Crystal  Symmetry  System  Method  Remark  Substitution energy [eV]
cubic Ti₄CN₃  Pm3̄m, cubic  O atom occupying a C lattice site, 1 in 4  DFT-PBEsol  doubtful  -3.76